When monoclinic RbH2PO4 (space group P21/c, monoclinic) is calculated with DFT-r2SCAN, the bulk modulus is 101 GPa.
We ran DFT-r2SCAN on rhombohedral MoCrB4 (space group R3m, rhombohedral) and found that its bulk modulus is 304 GPa.
When hexagonal FeNiGe is calculated with DFT-r2SCAN, the bulk modulus is 170 GPa.
We ran DFT-r2SCAN on YCu2Si2 (space group I4/mmm) and found that its bulk modulus is 125 GPa.